DFT results

- Hf2NaO6Zr (space group Cm): GAM (remark: doubtful: it includes the strain energy of another functional's geometry) formation energy -2.6 eV per atom
- HfNbS6Zr, isolated sheet: SG4 density of states within about 0.4 eV of the Fermi level 0.457 states/eV per atom
- PdBiSe (space group P3m1): DFT-r2SCAN lattice constant a 4.023 Å, lattice constant c 4.940 Å
- AgRbS3, (001) surface slab, ≈10-Å-thick layer with the outermost S substituted by Te, indices in the ordered crystal's lattice basis: DFT-HSE06 ionization energy 5.3 eV